DFT results

[SCAN+rVV10] BaTiAs2 (space group Cmcm, #63): E_form = -1.09 eV atom⁻¹
[PBEsol] Eu2MnH6 (space group P-3m1): E_form = -0.48 eV atom⁻¹
[PBEsol] LiGeBiSe3 (space group Cm, #8): E_form = -0.54 eV atom⁻¹
[LDA] C6F4Cl2 (space group P2_1/c, #14) (remark: doubtful: it includes the strain energy of another functional's geometry): E_form = -0.67 eV atom⁻¹
[MS-B86bl] UNI (space group P4/nmm) (remark: doubtful: it includes the strain energy of another functional's geometry): E_form = -1.09 eV atom⁻¹
[PBEsol] NiAu2Cu5 (space group Pmmm): E_form = 0.02 eV atom⁻¹
[HSE06+D3(BJ)] Bi2S2Se (space group R3m, #160): E_form = -0.46 eV atom⁻¹
[r2SCAN] CH7N3O3 (space group P2_1/c, #14) (remark: doubtful: it includes the strain energy of another functional's geometry): E_form = -0.30 eV atom⁻¹
[PET-OMat-S (machine-learned potential)] Ag2Sn5 (space group C2/m) (remark: doubtful): E_form = 0.05 eV atom⁻¹
[r2SCAN] Li3BiO4 (space group P2/c): E_form = -1.72 eV atom⁻¹
[r2SCAN] In2GaAlAs4 (space group I-42m, #121): E_form = -0.45 eV atom⁻¹
[SevenNet-l3i5 (machine-learned potential)] Pb3ZnTe4 (space group P-43m, #215): E_form = -0.28 eV atom⁻¹